1. rhombohedral MgPdF6(01-12) grown on rhombohedral Al2O3(01-12): r²SCAN+rVV10 work of separation 1.05 J/m², shortest distance across 1.81 Å, interface dipole 1.99 eV
2. ε-GaSe(0001) grown on palmierite-type Ba3V2O8(0001): r²SCAN+rVV10 work of separation 0.239 J/m², shortest distance across 3.50 Å, interface dipole 0.304 eV
3. rutile-type IrO2(100) grown on cubic Li2Te(111), coincidence cell 3: r²SCAN+rVV10 shortest distance across 1.73 Å, interface dipole 2.38 eV
4. Fm-3m CaS(100) on R-3m RbTmS2(0001): r²SCAN+rVV10 work of separation 0.153 J/m², shortest distance across 3.62 Å, interface dipole 0.410 eV
5. P-3m1 SnSe2(0001) on R-3m CdCl2(0001): r²SCAN+rVV10 work of separation 0.232 J/m², shortest distance across 3.80 Å, interface dipole 0.0419 eV
6. rhombohedral perovskite LaCuO3(11-20) grown on cubic ScS(100), coincidence cell 2: r²SCAN+rVV10 work of separation 4.86 J/m², shortest distance across 1.85 Å, contact potential 3.30 eV
7. Ca3MgHf3ZrO12 in R3: DFT-r2SCAN bulk modulus 143 GPa
8. P63/mmc Os(0001) on F-43m ZnSe(111)A: r²SCAN+rVV10 shortest distance across 2.40 Å, interface dipole 0.0573 eV
9. trigonal Ti6O(10-10) grown on cubic BAs(110): r²SCAN+rVV10 shortest distance across 2.21 Å, interface dipole -1.58 eV
10. In0.375Ga0.625As0.375Sb0.625/InxAl1−xSb (x = 0.25) heterojunction, (001) orientation, at the in-plane lattice constant of GaSb: HSE06+SOC electron barrier from the first layer into the second 0.902 eV, hole barrier from the first layer into the second 0.0759 eV, calculated first layer's gap 0.284 eV, calculated second layer's gap 1.26 eV
11. Mo/AlGaAs2(110) stack: r²SCAN with HSE06 band edges (remark: this method failed a lab check: a barrier's change between two contacts on one III–V crystal; this method failed a lab check: a barrier's change between two nitrides or other such compounds on Si or Ge) electron barrier 0.740 eV, hole barrier 0.999 eV
12. rhombohedral Y2C(0001) grown on trigonal PtSe2(0001): r²SCAN+rVV10 work of separation 2.88 J/m², shortest distance across 2.92 Å, contact potential -1.07 eV
13. cubic Ca(110) grown on cubic MgAu(110), coincidence cell 2: r²SCAN+rVV10 work of separation 1.51 J/m², shortest distance across 2.84 Å, contact potential -1.27 eV
14. tetragonal Sr3Cu2Al2O5S2 in I4/mmm: DFT-r2SCAN volume 13.6 Å³/atom
15. Al0.125Ga0.875As0.5625Sb0.4375/In0.5625Al0.1875Ga0.25As heterojunction, (001) orientation, at the in-plane lattice constant of InP: HSE06+SOC electron barrier from the first layer into the second -0.358 eV, hole barrier from the first layer into the second 0.396 eV, calculated first layer's gap 0.843 eV, calculated second layer's gap 0.882 eV
16. face-centered cubic Au(100)/trigonal BaMg2Sb2(10-11) interface, coincidence cell 3: r²SCAN+rVV10 with HSE06 band edges (remark: this method failed a lab check: a barrier's change between two metals on one substrate) electron barrier 0.553 eV, hole barrier 0.613 eV